Calculated properties

With PBEsol ΔSCF on r2SCAN+rVV10 geometries, we obtain for a surface O atom (bonded to Si, and to Zn of the adsorbate; 0.3 Å below the adsorbate-free surface's top heavy atom) beside the adsorbed product of the step O-SiMe3* + ZnEt2 → O-ZnEt* + SiMe3Et (earlier: SiMe3(NMe2) binds at O-H and loses NMe2 as HNMe2) on α-cristobalite SiO2(101) slab with single (Q3) silanols at a coverage of 4.9 nm⁻² (at a coverage of 0.61/nm²) (remark: its lab check passed, but had no case like this; the product may have lower forms) an O 1s core ionization energy (relative to the vacuum level of the surface with no adsorbate, calibrated using one experimental peak) of 536.41 eV and an O 1s chemical shift referenced to the substrate's own O 1s line of -1.53 eV.
With r2SCAN ΔSCF on r2SCAN+rVV10 geometries, we obtain for a surface O atom (bonded to 3 Hf, and to Mo of the adsorbate; 1.0 Å below the adsorbate-free surface's top heavy atom) beside intact adsorbed MoO2Cl2 on bare monoclinic HfO2(-111) (coverage 0.76 per nm²) (remark: its lab check passed, but had no case like this) an O 1s core ionization energy (relative to the vacuum level of the surface with no adsorbate, calibrated using one experimental peak) of 535.02 eV, an O 1s chemical shift referenced to the substrate's own O 1s line of -0.47 eV, an initial-state contribution to the O 1s core-level shift relative to the substrate peak of -0.48 eV and a final-state term of ΔE_B(O 1s) relative to the substrate peak of 0.01 eV.